Computed values

| Formula | Space group | System | Theory | Remark | Magnetic moment [μ_B/atom] | measured |
|---|---|---|---|---|---|---|
| SrMnZnAs (strontium manganese zinc arsenide) | P4/nmm | fixed SrMnZnP cell | DFT-PBEsol | - | 0.40 | - |
| Cr2TiW2N5 (chromium titanium tungsten nitride) | P3m1 | - | DFT-PBEsol | - | 0.06 | - |
| Hf2Zr2CrN5 (hafnium zirconium chromium nitride) | Immm | ferromagnetic order | DFT-PBEsol | - | 0.25 | - |
| Cr8Co | I4/mmm | +4.5% biaxial strain in the (001) plane | MS0 | - | 0.31 | - |
| Mn3IrRhSe8 (manganese iridium rhodium selenide) | Cm | under an applied pressure of 4 GPa | rMS-RPBEl | not the ground state | 0.75 | - |
| Y-Co compound YCo | Cmcm | fixed YAl cell | TM | - | 0.42 | YCo (amorphous): saturation moment per atom 0.3 μB (film, 4.2 K) |
| Co-Al compound Co7Al | Fm-3m | ε_biax = +1.5% in the (001) plane | DFT-PBEsol | - | 1.20 | - |
| BaCrV2O8 (barium chromium vanadium oxide) | P-3m1 | - | MS2 | - | 0.17 | - |
| Ti2Cu3 | P4/nmm | +3.6% biaxial strain in the (001) plane | AM05 | - | 0.05 | - |
| Ir2CoPdSi2 (iridium cobalt palladium silicide) | P3m1 | ε_biax = -2% in the (0001) plane | r²SCAN+rVV10 | - | 0.19 | - |
| Hf-Mn-Rh-Fe compound HfMnRhFe | F-43m | - | DFT-PBEsol | - | 1.08 | - |
| NbTi2O6 | P-31m | - | mBEEF | - | 0.11 | - |
| Zr-Fe-Rh compound ZrFeRh4 | F-43m | - | DFT-r2SCAN | - | 0.76 | - |
| Rh-Ni compound RhNi4 | I4/mmm | - | DFT-r2SCAN | - | 0.79 | - |
| Sr3Fe3Si2NbO14 | P321 | spins parallel | OFR2 | - | 0.65 | - |
| MnGe7SeTe7 | Cm | - | PBEsol0 | - | 0.31 | - |